DFT results

Zr$_{3}$Ir$_{2}$PdAl$_{3}$ [P-62m]
functional: vdW-DF
remark: doubtful: it includes the strain energy of another functional's geometry
enthalpy of formation: -0.90 eV per atom

La2Pd6Sn [P-3m1]
functional: HSE06
remark: doubtful: it includes the strain energy of another functional's geometry
enthalpy of formation: -0.94 eV per atom